Compound & Space group & Theory & Result \\
\hline
ordered Cs$_{0.5}$Rb$_{0.5}$Pb & I4$_{1}$/acd & r2SCAN+rVV10 & crystal density 5.88 g/cm³; signed distance to the hull of all other phases (positive above) 11 meV/atom; E$_{coh}$ per atom 2.32 eV atom⁻¹ \\
LaPt$_{2}$Si$_{2}$(102) surface & I4/mmm & r2SCAN meta-GGA & work function Φ 4.08 eV \\